Computed values

Compound  Space group  Case  Functional  Remark  Substitution energy [eV]
mercury zinc telluride (Hg3ZnTe4)  R3m  point defect In_Zn, 1 in every 4 substituted  HSE06  doubtful: it includes the strain energy of another functional's geometry  0.82
intermetallic RbMgBi  P4/nmm  point defect Sb_Bi, 1 in every 8 substituted  TM  -  -0.32